gaseous B(CH2Ph)Cl2 (name: (benzyl)dichloroborane) was studied in G0W0@ωB97X-D3(BJ)//ωB97X-D3(BJ), where its binding energy of occupied level 1 (counted from the highest, with levels of like energy grouped) equals 9.0 eV, its binding energy of occupied level 2 (counted from the highest, with levels of like energy grouped) equals 9.3 eV, its binding energy of occupied level 3 (counted from the highest, with levels of like energy grouped) equals 11.6 eV, its binding energy of occupied level 4 (counted from the highest, with levels of like energy grouped) equals 11.6 eV, its binding energy of occupied level 5 (counted from the highest, with levels of like energy grouped) equals 12.0 eV and its binding energy of occupied level 6 (counted from the highest, with levels of like energy grouped) equals 12.3 eV. gaseous Sc(OMe) (name: methoxoscandium) was studied in G0W0@ωB97X-D3(BJ)//ωB97X-D3(BJ) (remark: not checked against measurements), where its binding energy of occupied level 1 (counted from the highest, with levels of like energy grouped) equals 6.1 eV, its binding energy of occupied level 2 (counted from the highest, with levels of like energy grouped) equals 10.9 eV, its binding energy of occupied level 3 (counted from the highest, with levels of like energy grouped) equals 15.3 eV, its binding energy of occupied level 4 (counted from the highest, with levels of like energy grouped) equals 15.5 eV, its binding energy of occupied level 5 (counted from the highest, with levels of like energy grouped) equals 22.0 eV and its binding energy of occupied level 6 (counted from the highest, with levels of like energy grouped) equals 30.1 eV. gaseous Rh(chd) (name: (1,3-cyclohexadiene)rhodium) was studied in G0W0@ωB97X-D3(BJ)//ωB97X-D3(BJ) (remark: not checked against measurements), where its binding energy of occupied level 1 (counted from the highest, with levels of like energy grouped) equals 5.9 eV, its binding energy of occupied level 2 (counted from the highest, with levels of like energy grouped) equals 6.9 eV, its binding energy of occupied level 3 (counted from the highest, with levels of like energy grouped) equals 7.3 eV, its binding energy of occupied level 4 (counted from the highest, with levels of like energy grouped) equals 7.5 eV, its binding energy of occupied level 5 (counted from the highest, with levels of like energy grouped) equals 7.8 eV and its binding energy of occupied level 6 (counted from the highest, with levels of like energy grouped) equals 7.9 eV. Within G0W0@ωB97X-D3(BJ)//ωB97X-D3(BJ), gaseous Hf(OiPr) (name: isopropoxohafnium) (remark: not checked against measurements) is found to have a binding energy of occupied level 1 (counted from the highest, with levels of like energy grouped) of 5.8 eV, a binding energy of occupied level 2 (counted from the highest, with levels of like energy grouped) of 6.4 eV, a binding energy of occupied level 3 (counted from the highest, with levels of like energy grouped) of 7.0 eV, a binding energy of occupied level 4 (counted from the highest, with levels of like energy grouped) of 10.9 eV, a binding energy of occupied level 5 (counted from the highest, with levels of like energy grouped) of 13.2 eV and a binding energy of occupied level 6 (counted from the highest, with levels of like energy grouped) of 13.9 eV. gaseous SiHBrI2 (name: bromodiiodosilane) was studied in G0W0@ωB97X-D3(BJ)//ωB97X-D3(BJ), where its binding energy of occupied level 1 (counted from the highest, with levels of like energy grouped) equals 9.9 eV, its binding energy of occupied level 2 (counted from the highest, with levels of like energy grouped) equals 10.3 eV, its binding energy of occupied level 3 (counted from the highest, with levels of like energy grouped) equals 10.6 eV, its binding energy of occupied level 4 (counted from the highest, with levels of like energy grouped) equals 11.2 eV, its binding energy of occupied level 5 (counted from the highest, with levels of like energy grouped) equals 12.8 eV and its binding energy of occupied level 6 (counted from the highest, with levels of like energy grouped) equals 13.1 eV. gaseous AlMeBr (name: bromo(methyl)aluminium) was studied in G0W0@ωB97X-D3(BJ)//ωB97X-D3(BJ) (remark: not checked against measurements), where its binding energy of occupied level 1 (counted from the highest, with levels of like energy grouped) equals 8.0 eV, its binding energy of occupied level 2 (counted from the highest, with levels of like energy grouped) equals 10.7 eV, its binding energy of occupied level 3 (counted from the highest, with levels of like energy grouped) equals 10.9 eV, its binding energy of occupied level 4 (counted from the highest, with levels of like energy grouped) equals 11.1 eV, its binding energy of occupied level 5 (counted from the highest, with levels of like energy grouped) equals 11.6 eV and its binding energy of occupied level 6 (counted from the highest, with levels of like energy grouped) equals 13.3 eV. Within G0W0@ωB97X-D3(BJ)//ωB97X-D3(BJ), gaseous YH2(OH) (name: dihydrido(hydroxo)yttrium) (remark: not checked against measurements) is found to have a binding energy of occupied level 1 (counted from the highest, with levels of like energy grouped) of 9.1 eV, a binding energy of occupied level 2 (counted from the highest, with levels of like energy grouped) of 9.9 eV, a binding energy of occupied level 3 (counted from the highest, with levels of like energy grouped) of 12.0 eV, a binding energy of occupied level 4 (counted from the highest, with levels of like energy grouped) of 16.4 eV, a binding energy of occupied level 5 (counted from the highest, with levels of like energy grouped) of 29.5 eV and a binding energy of occupied level 6 (counted from the highest, with levels of like energy grouped) of 32.8 eV. Within G0W0@ωB97X-D3(BJ)//ωB97X-D3(BJ), gaseous MoHF3 (name: trifluorohydridomolybdenum) (remark: not checked against measurements) is found to have a binding energy of occupied level 1 (counted from the highest, with levels of like energy grouped) of 9.9 eV, a binding energy of occupied level 2 (counted from the highest, with levels of like energy grouped) of 12.7 eV, a binding energy of occupied level 3 (counted from the highest, with levels of like energy grouped) of 13.1 eV, a binding energy of occupied level 4 (counted from the highest, with levels of like energy grouped) of 15.3 eV, a binding energy of occupied level 5 (counted from the highest, with levels of like energy grouped) of 15.7 eV and a binding energy of occupied level 6 (counted from the highest, with levels of like energy grouped) of 16.6 eV. Within G0W0@ωB97X-D3(BJ)//ωB97X-D3(BJ), gaseous Si(NMe2)2(NEtMe) (name: bis(dimethylamido)(ethylmethylamido)silicon) (remark: not checked against measurements) is found to have a binding energy of occupied level 1 (counted from the highest, with levels of like energy grouped) of 6.5 eV, a binding energy of occupied level 2 (counted from the highest, with levels of like energy grouped) of 8.3 eV, a binding energy of occupied level 3 (counted from the highest, with levels of like energy grouped) of 8.6 eV, a binding energy of occupied level 4 (counted from the highest, with levels of like energy grouped) of 8.8 eV, a binding energy of occupied level 5 (counted from the highest, with levels of like energy grouped) of 9.5 eV and a binding energy of occupied level 6 (counted from the highest, with levels of like energy grouped) of 11.9 eV. Within G0W0@ωB97X-D3(BJ)//ωB97X-D3(BJ), gaseous Ti(OEt)3 (name: triethoxotitanium) (remark: not checked against measurements) is found to have a binding energy of occupied level 1 (counted from the highest, with levels of like energy grouped) of 7.0 eV, a binding energy of occupied level 2 (counted from the highest, with levels of like energy grouped) of 9.8 eV, a binding energy of occupied level 3 (counted from the highest, with levels of like energy grouped) of 10.2 eV, a binding energy of occupied level 4 (counted from the highest, with levels of like energy grouped) of 10.6 eV, a binding energy of occupied level 5 (counted from the highest, with levels of like energy grouped) of 13.2 eV and a binding energy of occupied level 6 (counted from the highest, with levels of like energy grouped) of 13.6 eV. gaseous CF3OCH3 (name: methyl trifluoromethyl ether) was studied in G0W0@ωB97X-D3(BJ)//ωB97X-D3(BJ), where its binding energy of occupied level 1 (counted from the highest, with levels of like energy grouped) equals 12.5 eV, its binding energy of occupied level 2 (counted from the highest, with levels of like energy grouped) equals 13.9 eV, its binding energy of occupied level 3 (counted from the highest, with levels of like energy grouped) equals 15.4 eV, its binding energy of occupied level 4 (counted from the highest, with levels of like energy grouped) equals 15.7 eV, its binding energy of occupied level 5 (counted from the highest, with levels of like energy grouped) equals 16.5 eV and its binding energy of occupied level 6 (counted from the highest, with levels of like energy grouped) equals 16.7 eV. Within G0W0@ωB97X-D3(BJ)//ωB97X-D3(BJ), gaseous c-C4HF7 (name: heptafluorocyclobutane) is found to have a binding energy of occupied level 1 (counted from the highest, with levels of like energy grouped) of 12.4 eV, a binding energy of occupied level 2 (counted from the highest, with levels of like energy grouped) of 13.5 eV, a binding energy of occupied level 3 (counted from the highest, with levels of like energy grouped) of 14.2 eV, a binding energy of occupied level 4 (counted from the highest, with levels of like energy grouped) of 15.9 eV, a binding energy of occupied level 5 (counted from the highest, with levels of like energy grouped) of 16.4 eV and a binding energy of occupied level 6 (counted from the highest, with levels of like energy grouped) of 16.9 eV. gaseous WF(OH) (name: fluoro(hydroxo)tungsten) was studied in G0W0@ωB97X-D3(BJ)//ωB97X-D3(BJ) (remark: not checked against measurements; a ground state's spin is unsure), where its binding energy of occupied level 1 (counted from the highest, with levels of like energy grouped) equals 7.2 eV, its binding energy of occupied level 2 (counted from the highest, with levels of like energy grouped) equals 8.8 eV, its binding energy of occupied level 3 (counted from the highest, with levels of like energy grouped) equals 8.9 eV, its binding energy of occupied level 4 (counted from the highest, with levels of like energy grouped) equals 13.8 eV, its binding energy of occupied level 5 (counted from the highest, with levels of like energy grouped) equals 15.5 eV and its binding energy of occupied level 6 (counted from the highest, with levels of like energy grouped) equals 15.8 eV. gaseous Nb(NH2) (name: amidoniobium) was studied in G0W0@ωB97X-D3(BJ)//ωB97X-D3(BJ) (remark: not checked against measurements), where its binding energy of occupied level 1 (counted from the highest, with levels of like energy grouped) equals 6.7 eV, its binding energy of occupied level 2 (counted from the highest, with levels of like energy grouped) equals 6.8 eV, its binding energy of occupied level 3 (counted from the highest, with levels of like energy grouped) equals 9.7 eV, its binding energy of occupied level 4 (counted from the highest, with levels of like energy grouped) equals 12.7 eV, its binding energy of occupied level 5 (counted from the highest, with levels of like energy grouped) equals 15.9 eV and its binding energy of occupied level 6 (counted from the highest, with levels of like energy grouped) equals 25.4 eV. gaseous YCl2 (name: yttrium dichloride) was studied in G0W0@ωB97X-D3(BJ)//ωB97X-D3(BJ) (remark: not checked against measurements), where its binding energy of occupied level 1 (counted from the highest, with levels of like energy grouped) equals 6.8 eV, its binding energy of occupied level 2 (counted from the highest, with levels of like energy grouped) equals 11.7 eV, its binding energy of occupied level 3 (counted from the highest, with levels of like energy grouped) equals 11.8 eV, its binding energy of occupied level 4 (counted from the highest, with levels of like energy grouped) equals 12.1 eV, its binding energy of occupied level 5 (counted from the highest, with levels of like energy grouped) equals 12.7 eV and its binding energy of occupied level 6 (counted from the highest, with levels of like energy grouped) equals 24.0 eV. gaseous AlMe(PH3) (name: methyl(phosphine)aluminium) was studied in G0W0@ωB97X-D3(BJ)//ωB97X-D3(BJ), where its binding energy of occupied level 1 (counted from the highest, with levels of like energy grouped) equals 7.2 eV.